DFT results

When an In atom (bonded to 5 O; 3.24 Å from the defect) at interstitial H (charge -1; as a hydroxyl; nearest metals Zn at 2.4 Å, In at 2.6 Å, In at 2.6 Å, Zn at 2.8 Å and In at 3.2 Å) in am-InGaZnO4 is calculated with r2SCAN (remark: such values missed their lab check, which had only other elements; a learned potential made the glass; it may ionize in a larger cell; metals trap two of the electrons, and in HSE06 such forms are almost never as stable as charge +1; includes a lasting rearrangement of the glass), the quadrupole coupling C_Q of ¹¹⁵In is 91 MHz and the field-gradient asymmetry η is 0.43.

We ran r²SCAN+rVV10//rev-vdW-DF2 on Pt(CH3)3* → Pt(CH3)2* + CH3* on Si-terminated PtSi(011) (lattice parameters b < a < c) (remark: this method puts whole depositions too far uphill; a pose with a barely broken bond is lower) and found that its reaction energy (each species adsorbed separately) is -1.77 eV.